DFT results

When RbWF6 [R-3] is calculated with HSE06 hybrid DFT (remark: doubtful: the run may have ended in a false, metastable or unconverged electronic or spin state), the elastic constant C11 is -36.00 GPa, the elastic constant C12 is 57.59 GPa, the elastic constant C13 is 3.81 GPa, the elastic constant C33 is 15.70 GPa and the elastic constant C44 is -36.30 GPa.

We ran MACE-MPA-0 (machine-learned potential) on LaScCu2O2Te2 [P4mm] (remark: doubtful: the cell is unstable against strain in DFT) and found that its elastic constant C11 is 126.2 GPa, its elastic constant C12 is 34.64 GPa, its elastic constant C13 is 41.34 GPa, its elastic constant C33 is 79.61 GPa and its elastic constant C44 is -48.31 GPa.

When Ca2OTe [P4/nmm] is calculated with MACE-MPA-0 (machine-learned potential), the elastic constant C11 is 65.36 GPa, the elastic constant C12 is 90.89 GPa, the elastic constant C13 is 9.46 GPa, the elastic constant C33 is 77.40 GPa and the elastic constant C44 is 15.09 GPa.

When TiRhCuPb [F-43m] is calculated with DFT (PBEsol) (remark: doubtful: the cell is unstable against strain in DFT), the elastic constant C11 is 138.6 GPa, the elastic constant C12 is 164.1 GPa and the elastic constant C44 is 34.31 GPa.

When La3RuZn2 [P4/mmm] is calculated with MACE-MPA-0 (machine-learned potential), the elastic constant C11 is 64.58 GPa, the elastic constant C12 is 37.51 GPa, the elastic constant C13 is 40.45 GPa, the elastic constant C33 is 58.94 GPa and the elastic constant C44 is -26.80 GPa.

We ran SevenNet-l3i5 (machine-learned potential) on NbRh2Cu [Fm-3m] and found that its elastic constant C11 is 186.5 GPa, its elastic constant C12 is 204.4 GPa and its elastic constant C44 is 83.67 GPa.

When Cu3PtGa4 [P4/mmm] is calculated with PET-OMat-S (machine-learned potential) (remark: doubtful: the cell is unstable against strain in DFT), the elastic constant C11 is 131.1 GPa, the elastic constant C12 is 89.76 GPa, the elastic constant C13 is 85.60 GPa, the elastic constant C33 is 117.4 GPa and the elastic constant C44 is -4.83 GPa.

When GeRu2O6 [P-31m] is calculated with DFT (PBEsol) (remark: doubtful: the cell is unstable against strain in DFT), the elastic constant C11 is -21.93 GPa, the elastic constant C12 is 581.6 GPa, the elastic constant C13 is 192.7 GPa, the elastic constant C33 is 344.2 GPa and the elastic constant C44 is 176.0 GPa.

We ran PET-OMAD-S (machine-learned potential) on SrSc2Se4 [Fd-3m] and found that its elastic constant C11 is 50.65 GPa, its elastic constant C12 is 54.96 GPa and its elastic constant C44 is 26.09 GPa.

When Hf2SiN4 [P-3m1] is calculated with DFT (PBEsol) (remark: doubtful: the cell is unstable against strain in DFT), the elastic constant C11 is 211.6 GPa, the elastic constant C12 is 141.7 GPa, the elastic constant C13 is 111.1 GPa, the elastic constant C33 is 348.8 GPa and the elastic constant C44 is -38.91 GPa.

We ran SevenNet-0 (machine-learned potential) on KCsAl2Si2 [P4mm] (remark: doubtful: it relaxed to a cell whose proportions differ from the given one's by over 8%) and found that its elastic constant C11 is 35.41 GPa, its elastic constant C12 is 3.32 GPa, its elastic constant C13 is 1.29 GPa, its elastic constant C33 is 1.81 GPa and its elastic constant C44 is -0.06 GPa.

When ZrW2B2 [I4/mmm] is calculated with DFT (PBEsol) (remark: doubtful: the cell is unstable against strain in DFT), the elastic constant C11 is 284.6 GPa, the elastic constant C12 is 375.1 GPa, the elastic constant C13 is 133.5 GPa, the elastic constant C33 is 500.0 GPa and the elastic constant C44 is 155.9 GPa.

We ran DFT (PBEsol) on Cr4PtGaS8 [F-43m] (remark: doubtful: the cell is unstable against strain in DFT) and found that its elastic constant C11 is 93.34 GPa, its elastic constant C12 is 117.3 GPa and its elastic constant C44 is 28.77 GPa.

When LiBaSrO6I [R3] is calculated with DFT (PBEsol) (remark: doubtful: the cell is unstable against strain in DFT), the elastic constant C11 is 69.62 GPa, the elastic constant C12 is 126.6 GPa, the elastic constant C13 is 46.54 GPa, the elastic constant C33 is 179.0 GPa and the elastic constant C44 is 35.24 GPa.

When TiPtCuZn [I-4m2] is calculated with MACE-MPA-0 (machine-learned potential), the elastic constant C11 is 248.6 GPa, the elastic constant C12 is 67.51 GPa, the elastic constant C13 is 151.1 GPa, the elastic constant C33 is 160.4 GPa and the elastic constant C44 is 75.78 GPa.

We ran SevenNet-l3i5 (machine-learned potential) on TaInF6 [Fm-3m] and found that its elastic constant C11 is 38.96 GPa, its elastic constant C12 is 7.92 GPa and its elastic constant C44 is 0.13 GPa.